Simulation summary

Q: What does r2SCAN meta-GGA give for the (01-12) surface of ScAlO3 [R-3]?
A: The adsorption energy of whole CH4 in r2SCAN is -0.29 eV.

Q: What does r2SCAN+rVV10 give for Ga<sub>2</sub>Al<sub>2</sub>Si<sub>11</sub>C<sub>11</sub>O<sub>6</sub> [#156]?
A: The magnetic moment is 0.00 μB per atom.

Q: What does r2SCAN meta-GGA give for Ti<sub>3</sub>C<sub>2</sub>As [#166]?
A: The shear modulus is 107 GPa and the Young's modulus is 273 GPa.

Task: estimate the r2SCAN meta-GGA result for the (110) surface of V3Ru [Fm-3m].
Answer: surface energy 3.02 J/m²

Q: What does r2SCAN meta-GGA give for FeNi8Cu6 [P-3m1]?
A: The density is 9.16 g/cm³, the energy above competing phases is 44 meV/atom, the cohesive energy is 4.34 eV/atom and the states at Fermi level is 0.72 per eV per atom.

Q: What does r2SCANh give for Cu2Mg13O16 [C2/m]?
A: The volume is 9.4 Å³ per atom.

Q: What does r2SCAN meta-GGA give for TaPd<sub>3</sub> [#194]?
A: The shear modulus is 92 GPa and the Young's modulus is 242 GPa.

Task: estimate the r2SCAN+rVV10 result for CaMgS2 [P3m1].
Answer: bulk modulus 55 GPa

Task: estimate the r2SCAN+rVV10 result for Rb<sub>4</sub>SrLa<sub>2</sub>HfO<sub>8</sub> [#64].
Answer: volume 18.1 Å³ per atom

Task: estimate the r2SCAN meta-GGA result for Ag<sub>2</sub>ZnF<sub>4</sub> [#227].
Answer: formation energy -1.70 eV per atom

Task: estimate the r2SCAN meta-GGA result for Ca<sub>4</sub>Pt<sub>3</sub>TiO<sub>12</sub> [#148].
Answer: volume 12.6 Å³ per atom

Q: What does r2SCAN meta-GGA give for the (111) surface plane of HfZr<sub>4</sub>Ge<sub>3</sub> [#140]?
A: The surface energy is 1.81 J/m².

Q: What does r2SCAN meta-GGA give for the (102) surface plane of WSi [#123]?
A: The surface energy is 2.75 J/m².

Q: What does r2SCAN meta-GGA give for Ir<sub>6</sub>Zn [#139]?
A: The volume is 14.1 Å³ per atom.

Q: What does r2SCAN meta-GGA give for LiCa<sub>2</sub>AlAs<sub>2</sub>Se [#10]?
A: The density is 3.61 g/cm³, the energy above competing phases is -31 meV/atom and the cohesive energy is 3.93 eV/atom.

Q: What does r2SCAN+rVV10 give for ZnAl<sub>8</sub>As<sub>6</sub>Se<sub>4</sub> [#21]?
A: The volume is 23.1 Å³ per atom.